Calculated properties

We ran GGA-PBEsol on FeIr3 (Pm-3m) and found that its lattice constant a is 3.746 Å. Experiment gives it a = 3.792 Å (chengdeite).
We ran MS0 on a free-standing 2D crystal of monoclinic In1 S6 Sb3 (No. 11) (layer count 1) (remark: doubtful: it includes the strain energy of another functional's geometry) and found that its energy of formation is -0.23 eV per atom.
We ran HSE03 on the (11-20) surface of BeZn3S2Se2 (R3m) (9.5 Å film) and found that its calculated band gap is 3.22 eV.
We ran LDA on a free-standing 2D crystal of trigonal Ni1 Se1 (No. 164) (number of layers: 2) and found that its work function is 4.69 eV.
When neutral In on the Sc site (site 2 of 2) in monoclinic Al2 In1 N6 Sc3 (No. 12) (36-atom cell, μ_i = μ_i(pure element)) is calculated with BEEF-vdW (remark: doubtful: it includes the strain energy of another functional's geometry), the defect formation energy is 4.95 eV.
We ran TASK on a neutral Hf vacancy in Hf2NbC3 (P-3m1) (24-atom cell) and found that its density of states within about 0.4 eV of the Fermi level is 0.251 states/eV per atom.
When hexagonal Mo4 N5 W1 (No. 187) is calculated with optB86b-vdW, the density of states within about 0.4 eV of the Fermi level is 0.574 states/eV per atom.
We ran HSE12 on the (110) surface of KAuC2 (P4/mmm) (14.9 Å film) (remark: doubtful: it includes the strain energy of another functional's geometry) and found that its surface energy is 0.14 J/m².
When a neutral Te interstitial in CuHgInTe3 (Cm) (36-atom cell, from the pure elements) is calculated with r²SCAN+rVV10, the defect formation energy is 1.86 eV.
We ran r²SCAN on Ge substituting for Ga in Mg9InGa2 (P4/mmm) (1 in 8) and found that its lattice constant a is 4.382 Å, its lattice constant c is 12.99 Å, its mean distance from the doped site to its 12 nearest neighbours is 3.062 Å and its change in volume per atom is -0.129 %.
We ran HSE06 on a substitutional Ni impurity at the Cu site in tetragonal Ca1 Cu1 O2 (No. 123) (on 1 of 8 sublattice sites) (remark: doubtful: the cells may be in different spin or electronic states, so their differences needn't come from the stated change) and found that its density of states within about 0.4 eV of the Fermi level is 0.000 states/eV per atom.
We ran r²SCAN+SOC on neutral Cu on the Al site (site 1 of 6) in tetragonal Al6 Cu1 Ni3 Ru2 (No. 99) (48 atoms/cell) and found that its density of states within about 0.4 eV of the Fermi level is 0.437 states/eV per atom.
When trigonal C1 Hf6 N2 (No. 162) is calculated with r²SCAN+SOC, the density of states within about 0.2 eV of the Fermi level is 0.779 states/eV per atom.
We ran r²SCAN on the (100) face of tetragonal La4 Sr1 Te5 (No. 139) (4.5 Å thick film) and found that its surface energy is 0.73 J/m².
We ran HSE06 on the (11-20) surface of MgCu2Se2 (R-3m) (3.9 Å film) and found that its calculated band gap is 2.36 eV.
When orthorhombic S2 Te1 Zn3 (No. 44) is calculated with r²SCAN, the energy of formation is -0.81 eV per atom.
When a neutral Hf-on-Al antisite (next to 3 Al, 1 Hf and 12 Mn) in HfMn8Al3 (P3m1) (36-atom cell, from the pure elements) is calculated with r²SCAN (remark: doubtful), the defect formation energy is -0.52 eV.
We ran GGA-PBEsol on the (11-20) face of rhombohedral Fe2 La1 Si1 (No. 160) (5.9 Å thick film) and found that its net moment is 0.82 μB per atom.
When a substitutional vanadium impurity at the Ge site in hexagonal Ge3 Hf5 (No. 193) (on 1 of 12 sublattice sites) is calculated with r²SCAN (remark: doubtful), the substitution energy is 2.50 eV.
When tetragonal Mn1 Ni1 Pd6 (No. 123) is calculated with r²SCAN, the largest spin moment on one atom is 4.259 μB.
We ran SevenNet-l3i5 (machine-learned potential) on orthorhombic Co1 Mg4 Ni1 Sc4 (No. 65) and found that its bulk modulus is 56 GPa.
When the (11-20) face of rhombohedral Cd1 Mg1 Te4 Zn2 (No. 160) (11.0 Å thick film) is calculated with r²SCAN, the surface energy is 0.29 J/m².
We ran EAM (force field) on the (110) face of tetragonal Co1 Ni5 (No. 123) (5.2 Å thick film) and found that its surface energy is 2.35 J/m².
When the (11-20) face of rhombohedral Ga1 La1 Pd2 (No. 166) (6.6 Å thick film) is calculated with r²SCAN, the work function is 3.51 eV.
We ran r²SCAN on a neutral Zr vacancy (13-fold site) in Zr4Co7Ge3Si3 (R3m) (34-atom cell) and found that its mean outward shift of the defect site's first shell of neighbours is -0.057 Å and its largest shift of a host atom is 0.183 Å.
When the (110) face of cubic Ag1 Mg1 Pd1 Y1 (No. 216) (12.0 Å thick film) is calculated with GGA-PBEsol, the density of states within about 0.2 eV of the Fermi level is 0.642 states/eV per atom.
We ran HISS on Mg2GeSiO6 (P21/c) and found that its mean electron mass is 0.51 electron masses.
When monoclinic Se1 Te1 Zn2 (No. 8) is calculated with LDA (remark: doubtful: it includes the strain energy of another functional's geometry), the energy of formation is -0.52 eV per atom.
We ran TM on D03 Fe3Ga (Fm-3m) and found that its density of states within about 0.4 eV of the Fermi level is 0.920 states/eV per atom, its spin polarisation near the Fermi level is -46.21 % and its largest spin moment on one atom is 2.403 μB. Measurements on it find an ordered moment of 1.5 μB (for Fe, 298 K, site A).
When monoclinic Ag2 Ge1 Hg1 Se3 Te1 (No. 8) is calculated with PBEsol+D3(BJ), the calculated gap between filled and empty levels is 0.000 eV.
We ran GGA-PBEsol on half-Heusler LuPdBi and found that its volume is 23.5 Å³ per atom.
When cubic C2 N4 Si1 (No. 224) is calculated with r²SCAN, the lattice constant a is 6.641 Å.